| Crystal | Case | Functional | a$_{iso}$(¹⁷O) [MHz] | Electron–nuclear dipolar coupling constant T for ¹⁷O (A∥ = A$_{iso}$ + 2T) [MHz] | Nuclear quadrupole coupling constant of ¹⁷O [MHz] | net unpaired spin inside the atomic Voronoi polyhedron [electrons] |
|---|---|---|---|---|---|---|
| α-quartz O$_{2}$Si | O self-interstitial, charge -1, spin 1/2, about C1 symmetry, nucleus: O with 2 Si at 1.60 Å, 2.73 Å from the atom with the most spin | DD-PBE0 on HSE06 geometries | -6.35 | -1.59 | -5.76 | 0.008 |